First-principles data

tetragonal Ag2 Mg1 Si1 Te4 in I4̄2m, tetragonal, P at the Si position by HSE → (+1/0) donor level above the valence band 0.59 eV, (+1/0) donor level below the conduction band 0.84 eV, (0/-1) acceptor level above the valence band 1.02 eV, (0/-1) acceptor level below the conduction band 0.40 eV
monoclinic O9 Ta2 Te2 in P2₁/c, monoclinic, vanadium at the Ta position, site 4e at 0.37 0.0 0.6 by r2SCAN with HSE06 band edges (remark: further charges may be stable) → (-1/-2) double acceptor level above the valence band 3.33 eV, (-1/-2) double acceptor level below the conduction band 1.34 eV, (-2/-4) transition level above the valence band 4.38 eV, (-2/-4) transition level below the conduction band 0.29 eV
B-tantalum pentoxide, Ru at the Ta position by HSE → (0/-1) acceptor level above the valence band 2.28 eV, (0/-1) acceptor level below the conduction band 2.42 eV, (-1/-2) double acceptor level above the valence band 2.99 eV, (-1/-2) double acceptor level below the conduction band 1.71 eV, (-2/-3) triple acceptor level above the valence band 3.78 eV, (-2/-3) triple acceptor level below the conduction band 0.93 eV
monoclinic Cs3 O8 P2 Y1 in P2₁, monoclinic, Y antisite on the Cs site, site 2a at 0.33 0.6 0.96 by r2SCAN with HSE06 band edges (remark: further charges may be stable) → (+2/+1) double donor level above the valence band 4.85 eV, (+2/+1) double donor level below the conduction band 1.40 eV, (+1/0) donor level above the valence band 5.37 eV, (+1/0) donor level below the conduction band 0.89 eV
Ba3Al(BO3)3 in R-3, B on Al's site by DD-RSH-CAM → (-3/-4) transition level above the valence band 8.02 eV, (-3/-4) transition level below the conduction band 0.25 eV
hexagonal barium telluride in P6₃/mmc, hexagonal, Na at the Ba position by r2SCAN+rVV10 with HSE06 band edges (remark: further charges may be stable) → (0/-1) acceptor level above the valence band 0.20 eV, (0/-1) acceptor level below the conduction band 1.81 eV
tetragonal O4 Pd1 Ti1 in I4₁md, tetragonal, Pd self-interstitial by r2SCAN with HSE06 band edges (remark: further charges may be stable) → (+4/+3) transition level above the valence band 1.44 eV, (+4/+3) transition level below the conduction band 0.72 eV
zinc-blende aluminum arsenide, C at the As position complexed with C at the As position by HSE (remark: at or just beyond a band edge in HSE06) → (-1/-2) double acceptor level above the valence band -0.04 eV, (-1/-2) double acceptor level below the conduction band 2.13 eV